{"compound": "TaTi3Si8", "space_group": "C222", "method": "SCAN+rVV10", "density of states within about 0.4 eV of the Fermi energy [states/eV per atom]": 0.262, "ΔE_mix vs. Fddd TiSi2 and Fddd TaSi2 [meV atom⁻¹]": -17.41}
{"compound": "Ti2VCu", "space_group": "P42/mmc", "method": "DFT-r2SCAN", "density of states within about 0.4 eV of the Fermi energy [states/eV per atom]": 0.993}